Simulation summary

RPBE//r2SCAN+rVV10 gives the etch step (*O)SiF3 + HCOOH(g) → *OH + SiF3(OCHO)(g) (HCOOH breaking the last Si-O back bond; once the site has reacted with 2 HF) on hydroxylated α-cristobalite SiO$_2$(101) (4.9 OH/nm², single silanols) (periodic slab with a lateral area of 1.63 nm²) (remark: r2SCAN+rVV10 missed its lab check on barriers; a higher saddle may lie on the way; the saddle covers only a later part of the step; the saddle covers only part of the step; the saddle may be that of another motion) a reverse activation energy relative to the adsorbed products of 0.95 eV.
r2SCAN+rVV10 with HSE06 band edges + a hydrogenic model with r2SCAN's band mass gives the silver interstitial ($\mathrm{Ag_{i}}$) in B1 PbSe (best-case growth conditions for incorporation, μ_Ag = 0 eV with the elemental standard state as zero) (remark: a lower state may be missing; not checked against measurements) a charge-state 0 formation energy (E$_F$ at the VB maximum) of 1.44 eV.
HSE06 hybrid DFT gives an O vacancy near the SiO$_2$/Si$_{0.5}$Ge$_{0.5}$(001) interface, with Si$_{0.5}$Ge$_{0.5}$ strained to Si (0.9 Å into the Si0.5Ge0.5 from interface 1, total charge 0, reaction: Si-Si + HF → Si-F + H-Si) (remark: one path at one site in one model; the reactants have a lower arrangement; not checked against measurements) a forward activation energy of 0.78 eV and an energy difference between final and initial states, E$_f$ − E$_i$ of -1.62 eV.
BEEF-vdW on rescaled rev-vdW-DF2 geometries predicts that substitutional Sb at a top-layer Si site of Ni/Si-terminated NiSi(010) (axes chosen so that b < a < c) (remark: the same calculation in rev-vdW-DF2 missed its lab check on pure metals) has a reaction energy of Sb-for-Si substitution by SbH$_3$ gas, with 3/2 H$_2$(g) and solid Si as by-products of -1.99 eV and a ΔE$_{seg}$ (this site minus the equivalent site at 5.0 Å depth) of -2.20 eV.
PBEsol ΔSCF on r2SCAN+rVV10 geometries gives a surface N atom (bonded to 2 Si, and to Ta of the adsorbate; 0.1 Å below the adsorbate-free surface's top heavy atom) beside reacted Ta(NMe2)5 (split into C8H23N4Ta (on N and Si), H (on N) and C2H6N (on Si)) on pristine (0001) facet of β-phase Si$_3$N$_4$ (coverage 0.67 × 10¹⁴ cm⁻²) (remark: its lab check passed, but had no case like this; the surface is metastable, as it has a lower form; other products may be lower) a N 1s core-level binding energy (CLBE, from the surface's pre-adsorption vacuum level, aligned to one measured peak) of 402.27 eV and a N 1s CLS relative to the substrate component of -0.54 eV.
r2SCAN meta-GGA gives interstitial Ni in rhombohedral YOF in R-3m (remark: a lower state may be missing) a μ_Ni in the PAW sphere at defect charge state q = +3 of 0.82 μ_B, a μ_Ni in the PAW sphere at defect charge state q = +2 of 1.50 μ_B and a μ_Ni in the PAW sphere at defect charge state q = +1 of 0.90 μ_B.
PBEsol on HSE06 geometries gives the fluorine-titanium pair ($\mathrm{F_{O}}$–$\mathrm{Ti_{Hf}}$) in monoclinic HfO$_2$ in P2$_1$/c (charge 0, spin 1/2, on the O site with 3 Hf at a mean 2.08 Å, about C1 symmetry, nucleus: Ti with 6 O at 2.00 to 2.32 Å and 1 F at 2.21 Å, part of the defect and with the most spin) (remark: transition-metal guests' couplings missed their lab check; the orbital term is left out, and may be large) a dipolar hyperfine constant T for ⁴⁷Ti (A∥ = a$_{iso}$ + 2T) of 15.9 MHz.
r2SCAN meta-GGA predicts that substitutional tin on the aluminum site ($\mathrm{Sn_{Al}}$) in rhombohedral perovskite AlLaO$_3$ (net charge -1 e) (remark: such values missed their lab check, which had only other elements) has a mean initial-state La 3d binding energy shift of 2 atoms at 3.1 Å from the defect centre, relative to the pristine crystal of -0.44 eV, an initial-state La 3d core-level binding-energy shift relative to the perfect crystal, averaged over 2 atoms 3.4 Å from the defect center (3rd highest value among 3 site types at that distance) of -0.59 eV, an initial-state ΔE$_B$(La 3d) w.r.t. perfect crystal (one atom at r = 3.4 Å from defect center, 2nd highest value of 3 site types at this r) of -0.40 eV, an initial-state ΔE$_B$(La 3d), defective minus perfect crystal, for a single atom 3.4 Å from the defect centre (highest signed value of 3 site types there) of -0.34 eV, a mean initial-state La 3d binding energy shift of 2 atoms at 3.5 Å from the defect centre, relative to the pristine crystal of -0.21 eV and a mean initial-state Al 2p binding energy shift of 2 atoms at 3.7 Å from the defect centre, relative to the pristine crystal of -0.36 eV.
r2SCAN on HSE06 geometries predicts that the scandium-vacancy pair ($\mathrm{Sc_{Al}}$–$\mathrm{V_{Al}}$) in w-AlN (charge -2, spin 1/2, about C1 symmetry, nucleus: Sc with 5 N at 1.93 to 2.72 Å, part of the defect, 4.36 Å from the atom with the most spin) has a ∫(ρ↑ − ρ↓) dV over the atom's Voronoi cell of 0.001 electrons.
rev-vdW-DF2 gives the overall reaction Ti(C$_6$H$_6$)$_2$(g) + 2 SiH$_3$CH$_3$(g) = TiSi$_2$(s) + 2 C$_6$H$_6$(g) + 2 H$_2$(g) + 2 CH$_4$(g) (remark: this method missed its lab check, putting depositions too far uphill) an electronic contribution to the reaction energy of -2.45 eV, a Gibbs free energy of reaction at 200 °C and 1 bar partial pressure of each gas of -3.93 eV, a Gibbs free energy of reaction at 300 °C and 1 bar partial pressure of each gas of -4.25 eV and a Gibbs free energy of reaction at 400 °C and 1 bar partial pressure of each gas of -4.56 eV.
r2SCAN+rVV10 predicts that a single Ag adatom on Cu(111) under 1.5% of biaxial tension has a shortest adatom–Cu bond length at the global-minimum site of 2.54 Å, a perpendicular height over the clean surface's highest atom, in the most favorable site of 2.03 Å, a net Bader charge at the lowest-energy adsorption site of 0.01 e, an absolute Hirshfeld spin moment of the adatom at its most stable site of 0.00 μ_B and an energy cost of moving from the fcc to the hcp hollow of 0.009 eV.
r2SCAN on r2SCAN+rVV10 geometries gives reacted GeCl4 (split into Cl2Ge (on Ge) and 2 × Cl (on Ge)) on clean Ge(100)-p(2×2) with buckled dimers (coverage 0.78 × 10¹⁴ cm⁻²) (remark: other products may be lower) an adsorbate-induced vacuum level shift relative to the adsorbate-free surface of 0.34 eV.
r2SCAN meta-GGA predicts that an ordered alloy with Cu on 1 of 8 Ti sites in TiN in Fm-3m (neutral Ti7CuN8 cell of symmetry R3m, in tension along [100], other stresses relaxed) (remark: the cell distorts with no load, and only one orientation of that was followed) has a volume strain ε$_V$ in tension at ε = 1% of 0.4 %, a volume strain ε$_V$ in tension at ε = 2.5% of 1.2 %, a volume strain ε$_V$ in tension at ε = 5% of 2.6 %, a volume strain ε$_V$ in tension at ε = 6.2% of 3.3 %, a volume strain ε$_V$ in tension at ε = 7.5% of 4.1 % and a volume strain ε$_V$ in tension at ε = 8.8% of 4.9 %.
r2SCAN meta-GGA gives an O atom (bonded to 3 In and 1 Zn; 4.00 Å from the defect) at an O vacancy holding two H (charge +2; as one H on metal and a hydroxyl; the missing O was bonded to 1 In and 3 Zn; nearest metals Zn at 1.9 Å, Zn at 2.0 Å, In at 2.2 Å, Zn at 2.2 Å and Zn at 2.8 Å) in amorphous In-Zn oxide (In:Zn = 1:2) (remark: such values missed their lab check; a learned potential made the glass) a ¹⁷O quadrupole coupling C_Q (eQV_zz/h) of 2.87 MHz and an EFG asymmetry parameter η of 0.41.
G0W0@ωB97X-D3(BJ)//ωB97X-D3(BJ) predicts that gaseous CoI(CO)3 (name: tricarbonyliodocobalt) (remark: not checked against measurements; a ground state's spin is unsure) has an electron binding energy of occupied level 13, numbered downward from the highest with degenerate levels taken together of 17.3 eV, an electron binding energy of occupied level 14, numbered downward from the highest with degenerate levels taken together of 20.0 eV, an electron binding energy of occupied level 15, numbered downward from the highest with degenerate levels taken together of 20.0 eV, an electron binding energy of occupied level 16, numbered downward from the highest with degenerate levels taken together of 20.2 eV and an electron binding energy of occupied level 17, numbered downward from the highest with degenerate levels taken together of 36.2 eV.
RPBE on rescaled r2SCAN geometries predicts that the nitrogen interstitial ($\mathrm{N_{i}}$) in trigonal Ta$_2$C in P$\bar{3}$m1 (P_NH$_3$ = P_H$_2$ = 1 bar, solid solution only, compounds not considered) (remark: not checked against measurements; beyond the dilute limit, so only a formal value) has a common logarithm of the equilibrium N-to-host atom ratio in solid solution at 100 °C of 2.7, a common logarithm of the equilibrium N-to-host atom ratio in solid solution at 400 °C of 1.8 and a common logarithm of the equilibrium N-to-host atom ratio in solid solution at 800 °C of 1.6.